DFT results

free-standing (100) slab of polar orthorhombic (Pca21) Hf$_{0.5}$Zr$_{0.5}$O$_{2}$ with 6 cation layers, polar axis c, Hf and Zr in alternate planes, 1×2 cell, bare, doped with 1 Ge for Hf per 51 Å² cell, dopants in the second cation layer at the face with the lower vacuum level before doping by LDA on r2SCAN+rVV10 geometries (remark: not checked against measurements) => Ge doping energy ΔE with uptake of GeO$_{2}$ (rutile) and release of HfO$_{2}$ (monoclinic) 0.066 eV per Ge, ΔE$_{vac}$(doped) − ΔE$_{vac}$(undoped), both taken as the originally higher-E$_{vac}$ face minus the originally lower one -0.05 eV
free-standing (100) slab of polar orthorhombic (Pca21) ZrO$_{2}$ with 6 cation layers, polar axis c, 1×2 cell, bare, doped with 1 Ge for Zr per 51 Å² cell, dopants in the outermost cation layer by LDA on r2SCAN+rVV10 geometries (remark: not checked against measurements) => Ge doping energy ΔE with uptake of GeO$_{2}$ (rutile) and release of ZrO$_{2}$ (monoclinic) -0.252 eV per Ge, doping-induced shift of the dopant-side vacuum level relative to the far-side vacuum level -0.03 eV